First-principles data

TeSe2 in R-3m / r2SCAN+rVV10 shifted to the HSE06 gap / refractive index perpendicular to the c axis at 589 nm: 5.71 / refractive index along the c axis at 589 nm: 5.37
Nd2Tl in P6_3/mmc / r²SCAN / density of electronic states at εF: 0.82 per eV per atom
Ac2NpO6 in Pnnm / HSE / computed band gap: 4.06 eV
PdAgAu6 in P4/mmm / r²SCAN / ε2^inter(3 eV): 7.8 / ε2^inter(5 eV): 4.9
Co3In4 in R-3m / r²SCAN / magnetic moment per atom: 0.00 μB per atom
PbMgMnCl6 in P-31c / r2SCAN+U+rVV10 / E_above_hull: 21 meV per atom / density: 3.67 g/cm^3 / formation enthalpy with spin-orbit coupling: -1.669 eV atom⁻¹
MgC2O4·2H2O in Fddd / r2SCAN+rVV10 / shortest H–O bond length: 0.98 angstrom / shortest C–O bond length: 1.25 angstrom / shortest Mg–O bond length: 2.04 angstrom
CdZnS2 in R3m / r²SCAN / shortest Zn–S bond length: 2.32 angstrom / shortest Cd–S bond length: 2.50 angstrom
NbRh4Pt4 in I4/mmm / r²SCAN / reflectivity for light of wavelength 450 nm: 69 % / reflectivity for light of wavelength 550 nm: 65 % / reflectivity for light of wavelength 633 nm: 66 % / reflectivity for light of wavelength 650 nm: 67 %
SrMgCdBr6 in P-31c / HSE / computed smallest direct band-gap energy Eg,dir: 4.69 eV / computed Eg (with SOC): 4.54 eV / computed min. direct gap (incl. SOC): 4.54 eV
C6H2N6O2 in P2_1/c / r2SCAN+rVV10 / elastic constant C46: -0.9 GPa
URuSb2 in P4/nmm / r²SCAN / modulus of elasticity in shear: 56.7 GPa / E: 139 GPa / transverse contraction ratio: 0.23 / density: 10.6 g/cm^3 / bulk modulus (K): 83.3 GPa / AU: 0.34
AgCuHgSiS4 in I-4 / HSE / computed band gap: 1.46 eV
Mn3GeC in I4/mcm / r²SCAN / magnetic moment per atom: 0.21 μB per atom
C16H18Br2Sn in P2_1 / r2SCAN+rVV10 / computed min. direct gap (incl. SOC): 4.10 eV
NbAu8Al2 in C2/m / r²SCAN / niobium 4d occupation number per atom: 4.4 / band center ε_4d − EF of occupied Nb states: -2.34 eV / gold 5d occupation number per atom: 9.7 / band center ε_5d − EF of occupied Au states: -4.97 eV / aluminum 3p occupation number per atom: 2.4 / band center ε_3p − EF of occupied Al states: -4.63 eV